compound; symmetry; theory; result
Sr4Se2BrCl3; Cm; PBEsol+D3(BJ); calculated band gap 3.39 eV
IrW3O8; Immm; optB86b-vdW; density of states within about 0.4 eV of the Fermi level 0.480 states/eV per atom